Simulation summary

Calculations on O at an interstitial site in amorphous InGaZnO$_{4}$ formed by cooling at 3 K/ps (at a site where it rests at charge 0 as a peroxide ion, with O bonded to Ga at 2.01 Å, In at 2.19 Å, In at 2.30 Å, and O bonded to Zn at 1.96 Å, In at 2.42 Å) with HISS (remark: a learned potential made the glass; not checked against measurements, and a related check on crystals missed; a single hole may be bound too weakly; one site in one model) yield an effective correlation energy U_eff of -0.55 eV.
With rev-vdW-DF2, we obtain for a single niobium atom substituted into the titanium lattice 2.2 Å beneath the (0001) face (remark: this method missed its lab check on pure metals; magnetic, but relaxed without spin) an energy to replace one titanium atom with niobium using the elemental solids as reservoirs of 0.35 eV.
With r2SCAN-D4//ωB97X-D3(BJ), we obtain for the gas-phase ion-pair formation e⁻ + S(OEt)2 → S(OEt)⁻ + OEt⁺ (rearranged) + e⁻ (remark: not checked against measurements) a thermochemical threshold at 0 K of 7.36 eV.
With transition-state theory with Eckart tunneling on PBE0-D3(BJ)//ωB97X-D3(BJ), we obtain for the gas-phase reaction Al(CH$_{3}$CH(CH$_{3}$)O)(CH$_{3}$)$_{2}$ + HI → Al(CH$_{3}$CH(CH$_{3}$)O)(CH$_{3}$)I + CH$_{4}$ (remark: the same calculation in ωB97M-V missed its lab check on rates) a log10 of the bimolecular rate constant in cm³/(molecule·s) at 100 °C (high-pressure limit) of -14.5, a log10 of the bimolecular rate constant in cm³/(molecule·s) at 200 °C (high-pressure limit) of -14.4, a log10 of the bimolecular rate constant in cm³/(molecule·s) at 300 °C (high-pressure limit) of -14.3 and a log10 of the bimolecular rate constant in cm³/(molecule·s) at 400 °C (high-pressure limit) of -14.2.
With r2SCAN on r2SCAN+rVV10 geometries, we obtain for one N2 molecule in amorphous Ga$_{2}$O$_{3}$ network (at one cell's bottleneck, in a ring of 6 Ga and 6 O atoms, centred 1.16 Å from the nearest atom of the undisturbed glass, closest contact N to O 2.31 Å) (remark: not checked against measurements; a learned potential made the glass; bonds of the glass change; for the intact gas, which may also react with the glass; a lower path may be missing) an activation energy for permeation, from the gas phase to the top of the easiest path through the glass of 5.21 eV and a diffusion barrier (highest point on the lowest-barrier path through the glass, relative to the lowest-energy site) of 3.88 eV.
With HSE06 ΔSCF, we obtain for an O atom (bonded to 1 H at 1.00 Å, 1 Ga at 1.81 Å and 1 In at 2.16 Å; bonded to the added H; 3.6 Å into the amorphous InGa3Zn2O8 from the interface) at N on O's site with added H (charge 0; 4.9 Å into the amorphous InGa3Zn2O8 from the interface) in a stack of a-HfO$_{2}$/a-InGa$_{3}$Zn$_{2}$O$_{8}$ stack (remark: atoms' shifts narrowly missed their lab check; one small model of the interface; includes a wider rearrangement of the stack) an O 1s CLS vs. mean BE inside defect-free a-InGa$_{3}$Zn$_{2}$O$_{8}$ of 0.60 eV.
Calculations on manganese incorporated on the hafnium sublattice (MnHf) in 1T-hafnium(IV) sulfide with DD-RSH-CAM (remark: this charge state isn't settled) yield a Mn–S nearest-neighbour bond length for charge +1 of 2.44 Å, a magnitude of the Mn displacement from its lattice site for defect charge +1 of 0.01 Å, a Mn–S nearest-neighbour bond length for charge 0 of 2.47 Å, a magnitude of the Mn displacement from its lattice site for defect charge 0 of 0.00 Å, a Mn–S nearest-neighbour bond length for charge -1 of 2.43 Å and a magnitude of the Mn displacement from its lattice site for defect charge -1 of 0.00 Å.
Calculations on InGaZnO4 (R3m) with V on 11.1% of the Zn sites (1.4×10²¹ cm⁻³) (crystal with Ga and Zn in separate layers, periodic array of neutral dopants, at the undoped r2SCAN lattice, no spin-orbit coupling) with LAK on r2SCAN geometries (remark: not checked against measurements) yield an electron Fermi energy referenced to the conduction band edge of 1.271 eV.
With HSE06-D3//r2SCAN+rVV10, we obtain for B$_{2}$H$_{6}$/a-HfO$_{2}$ (6.7 F nm⁻²) (intact molecule, surface coverage 0.84 nm^-2) (remark: not checked against measurements; one small patch, and a learned potential made the glass; the surface is metastable, as it has a lower form) an adsorption energy, defined as E(adsorbate/surface) − E(surface) − E(free adsorbate) of -0.60 eV.
With r2SCAN, we obtain for a hydroxyl's O at interstitial H (charge +1) in amorphous ternary oxide containing gallium and zinc in a mole ratio of 5 to 1 (remark: such values missed their lab check; a learned potential made the glass; some sites include a lasting rearrangement of the glass) a mean magnitude of the ¹⁷O quadrupolar coupling constant C_Q over the 4 sites coordinated by 1 Ga and 1 Zn of 6.42 MHz.
Calculations on Ruddlesden-Popper Sr4Ti3O10 with 2 Ca for Sr in 2 formula units (lowest arrangement found, stress-free, space group Pc, the ideal Ruddlesden-Popper cell's axes a ≤ b) with LDA (remark: the same calculation in r2SCAN+rVV10 missed its lab check; the Ruddlesden-Popper cell can't hold tilts that may lower it; the cell is polar, so this may be a frozen ferroelectric's response) yield an a-axis soft-mode frequency of 136 cm-1, a polar soft-mode frequency ω$_{SM}$ along b of 136 cm-1, a c-axis soft-mode frequency of 263 cm-1, a fractional soft-mode contribution to ε$_{ion}$ along a of 0.12, a b-axis soft-mode contribution normalized to the b-axis ionic dielectric constant of 0.12 and a soft-mode share of the c-axis lattice permittivity of 0.14.
With HSE06, we obtain for a Si vacancy with added H near the interface of HfO2/SiO2 on Si(001) (3.0 Å inside the Si from interface 1, where its top (001) surface meets SiO$_{2}$) (remark: one site in one model; not checked against measurements) an E$_{b}$(H) at constant q = -2 (vs. free H atom, E$_{b}$ > 0 means bound) of 2.69 eV and a binding energy relative to an isolated H atom with the Fermi level at the Si conduction band minimum (positive = bound) of 2.95 eV.